First-principles data

LaRuSiH (P4/nmm); r2SCAN; volume: 17 Å³ per atom
Th₃Mg₄Sn₂As₈ (R3̄m); r²SCAN+rVV10; computed VBM–CBM gap: 0.0 eV
InAl₃O₆ (Pna2₁), (120) surface; r2SCAN; γ_surf: 1.7 J m⁻²
AsSeF (P21/c); r²SCAN+rVV10; computed VBM–CBM gap: 1.8 eV
SrY4Si3O13 (P63); r2SCAN; electron self-trapping energy: 0.73 eV; energy of the self-trapped electron level below the conduction band edge: 2.77 eV; Y-centered electron polaron level depth: 2.77 eV
Co24Al5 (I-43m), (100) surface; r2SCAN; vacuum work function: 4.6 eV
Li3Cr2(AsO4)3 (Ia-3d); r²SCAN+U; maximum on-site magnetic moment: 2.43 Bohr magnetons; saturation magnetization: 0.00 T; min(E_non-FM) − EFM: -4 meV per magnetic atom
Ca2Rh2In (C2/c), (11-1) surface; RPBE; N adsorption energy (RPBE): -0.05 eV